r²SCAN+rVV10 run on free-standing (011) slab of polar orthorhombic (Pca21) ZrO2 with 8 cation layers, polar axis along c, 1×2 cell, OH⁻ added to the positive face and H⁺ to the negative face, 3 of each per 76 Å² cell (remark: not checked against measurements; it may have no barrier to the lower form; only metastable) finished: ⟨d_bond⟩ in cation layer 7 from the P+ face = 2.143 Å, ⟨d_bond⟩ in cation layer 8 from the P+ face = 2.081 Å
r²SCAN+rVV10 run on free-standing (011) slab of polar orthorhombic (Pca21) Hf0.5Zr0.5O2 with 8 cation layers, polar c axis, layer-by-layer Hf/Zr ordering, 3 adsorbed HF per face per 37 Å² surface unit cell (remark: not checked against measurements) finished: ⟨d_bond⟩ in cation layer 7 from the P+ face = 2.129 Å, ⟨d_bond⟩ in cation layer 8 from the P+ face = 2.092 Å
r²SCAN+rVV10 run on freestanding (-101)-oriented monoclinic HfO2 (P21/c) thin film with a thickness of 8 cation layers, H2O coverage of 3 per 35 Å² on each side (remark: not checked against measurements; sensitive to the arrangement of H) finished: average bond length in cation layer 7 from the surface with the higher vacuum level = 2.119 Å, average bond length in cation layer 8 from the surface with the higher vacuum level = 2.123 Å